When the Si-Si oxidation step for Si in NH3/H2O2/H2O solution (cluster model: SiH(OH)2-SiH3) (3 further explicit waters, etchant at 1 mol/L, its parts already together, multistep oxidation) is calculated with PBE0-D3(BJ)/SMD//B3LYP-D4 (remark: this method missed its lab check), the relative Gibbs energy of the pre-reactive complex (25 °C, separated reactants as zero) is 13.2 kJ mol⁻¹, the ΔG‡(TS1) vs. separated reactants (Si–O formation, 25 °C) is 42.4 kJ mol⁻¹, the Gibbs free energy of the intermediate (adduct) relative to the separated reactants at 25 °C is 31.4 kJ mol⁻¹, the Gibbs free energy of TS2 (Si–O bond formation, Si–Si and O–O bond cleavage, 2 H transfers) relative to the separated reactants at 25 °C is 36.3 kJ mol⁻¹ and the Gibbs free energy of the product complex relative to the separated reactants at 25 °C is -515.0 kJ mol⁻¹.

We ran r²SCAN-D4/SMD//B3LYP-D4 on the aqueous cleavage of the Si-O bond of Si(CH3)2(OH)-OH (a cluster model of a low-k organosilicate) by OH⁻ (3 further explicit waters, etchant at 1 mol/L, associative path) (remark: this method missed its lab check) and found that its relative Gibbs energy of the pre-reactive complex (25 °C, separated reactants as zero) is -3.9 kJ mol⁻¹, its ΔG‡(TS1) vs. separated reactants (Si–O formation, 25 °C) is 59.7 kJ mol⁻¹, its Gibbs free energy of the intermediate (adduct) relative to the separated reactants at 25 °C is 56.4 kJ mol⁻¹, its G_rel(TS2) at 25 °C (Si–O bond rupture, isolated reactants = 0) is 61.2 kJ mol⁻¹ and its Gibbs free energy of the product complex relative to the separated reactants at 25 °C is -5.2 kJ mol⁻¹.

When HF-induced splitting of Ge(SiH3)2(OH)-SiH3 (SiGe model cluster) at its Ge–Si bond with H3O⁺ as co-reactant under aqueous conditions (3 further explicit waters, etchant at 1 mol/L, its parts already together, direct path with no adduct) is calculated with ωB97M-V/C-PCM//B3LYP-D4 (remark: this method missed its lab check), the relative Gibbs energy of the pre-reactive complex (25 °C, separated reactants as zero) is 14.1 kJ mol⁻¹, the Gibbs energy at 25 °C of the activated complex (formation of Ge–F, rupture of Ge–Si, 2 hydrogen transfers) taking the separated reactants as zero is 171.1 kJ mol⁻¹ and the Gibbs free energy of the product complex relative to the separated reactants at 25 °C is -12.5 kJ mol⁻¹.

We ran r²SCAN-D4/SMD//B3LYP-D4 on the aqueous cleavage of the Si-Ge bond of Si(OH)3-GeH3 (a cluster model of SiGe) by OH⁻ with N(CH3)4⁺ (3 further explicit waters, etchant at 1 mol/L, its parts already together, associative path) (remark: this method missed its lab check) and found that its relative Gibbs energy of the pre-reactive complex (25 °C, separated reactants as zero) is -29.6 kJ mol⁻¹, its ΔG‡(TS1) vs. separated reactants (Si–O formation, 25 °C) is 30.3 kJ mol⁻¹, its relative free energy ΔG of the adduct IM1 at 25 °C (separated reactants taken as zero) is -0.1 kJ mol⁻¹, its G_rel(TS2) at 25 °C (Si–Ge bond rupture, isolated reactants = 0) is 4.2 kJ mol⁻¹, its ΔG of the second intermediate vs. separated reactants (bond broken, new group bound to the center, 25 °C) is -55.3 kJ mol⁻¹ and its ΔG‡ for H transfer via TS3 measured from the separated reactants at 25 °C is -46.9 kJ mol⁻¹.

We ran LC-ωPBE-D3(BJ)/SMD//B3LYP-D4 on the reaction in water in which ClO⁻ oxidizes the Si-H bond of Si(GeH3)3-H (a molecular model of SiGe) (3 further explicit waters, etchant at 1 mol/L, multistep oxidation) (remark: this method missed its lab check) and found that its relative Gibbs energy of the pre-reactive complex (25 °C, separated reactants as zero) is 31.0 kJ mol⁻¹, its ΔG‡(TS1) vs. separated reactants (Si–O formation, 25 °C) is 56.7 kJ mol⁻¹, its Gibbs free energy of the intermediate (adduct) relative to the separated reactants at 25 °C is 57.9 kJ mol⁻¹, its G(TS2) − G(separated reactants), H–O forming, Si–H breaking, O–Cl breaking, 25 °C is 128.1 kJ mol⁻¹ and its Gibbs free energy of the product complex relative to the separated reactants at 25 °C is -358.9 kJ mol⁻¹.

We ran LC-ωPBE-D3(BJ)/SMD//B3LYP-D4 on aqueous-phase Si–O bond scission in the SiO2 cluster model Si(OSiH3)2(OH)-OH by HF in the presence of H3PO4 (3 further explicit waters, etchant at 1 mol/L, its parts already together, associative path) (remark: this method missed its lab check) and found that its relative Gibbs energy of the pre-reactive complex (25 °C, separated reactants as zero) is 30.7 kJ mol⁻¹, its G(TS1) − G(separated reactants) for Si–F bond formation with H transfer at 25 °C is 63.2 kJ mol⁻¹, its relative free energy ΔG of the adduct IM1 at 25 °C (separated reactants taken as zero) is 36.9 kJ mol⁻¹, its ΔG of the second intermediate vs. separated reactants (adduct, 25 °C) is 35.3 kJ mol⁻¹, its Gibbs energy ΔG of the Si–O bond-breaking transition state TS3 at 25 °C referenced to infinitely separated reactants is 55.2 kJ mol⁻¹ and its Gibbs free energy of the product complex relative to the separated reactants at 25 °C is 8.1 kJ mol⁻¹.

When Ti-O bond breaking by HF2⁻(aq) in TiO2 modeled as a Ti(OH)3-OTi(OH)3 cluster (4 further explicit waters, etchant at 1 mol/L, a path on which the metal first binds the new group) is calculated with ωB97M-V/C-PCM//B3LYP-D4 (remark: this method missed its lab check; includes the metal's uptake of water; the metal may hold too few waters; forms with a further bridge, which can be much lower, were left out), the relative Gibbs energy of the pre-reactive complex (25 °C, separated reactants as zero) is -4.5 kJ mol⁻¹, the ΔG‡(TS1) vs. separated reactants (Ti–F formation, 25 °C) is -17.0 kJ mol⁻¹, the G_rel of the 1st intermediate (intact bond, new metal-bound group other than H2O, T = 25 °C, referenced to separated reactants) is -47.2 kJ mol⁻¹, the ΔG of TS2 vs. separated reactants (Ti–F formation, 25 °C) is -20.8 kJ mol⁻¹, the Gibbs free energy of the second intermediate (bond intact, new non-water ligand on the metal) relative to the separated reactants at 25 °C is -65.9 kJ mol⁻¹ and the Gibbs energy ΔG of the Ti–O bond-breaking transition state TS3 at 25 °C referenced to infinitely separated reactants is -24.5 kJ mol⁻¹.

We ran ωB97M-V/SMD//B3LYP-D4 on the aqueous reaction Si(NHSiH3)2(NH2)-NHSiH3 + H2F3⁻ (Si–N scission, SiN_x cluster model) (3 further explicit waters, etchant at 1 mol/L, associative path) (remark: this method missed its lab check) and found that its relative Gibbs energy of the pre-reactive complex (25 °C, separated reactants as zero) is -6.7 kJ mol⁻¹, its ΔG‡(TS1) vs. separated reactants (Si–F formation, 25 °C) is 22.5 kJ mol⁻¹, its relative free energy ΔG of the adduct IM1 at 25 °C (separated reactants taken as zero) is -45.7 kJ mol⁻¹, its free energy at 25 °C of the second activated complex (2 hydrogen transfers) relative to the sum of the individual reactant free energies is -7.4 kJ mol⁻¹, its ΔG of the second intermediate vs. separated reactants (adduct, 25 °C) is -26.8 kJ mol⁻¹ and its Int3 adduct free energy vs. free reactants (25 °C) is -26.6 kJ mol⁻¹.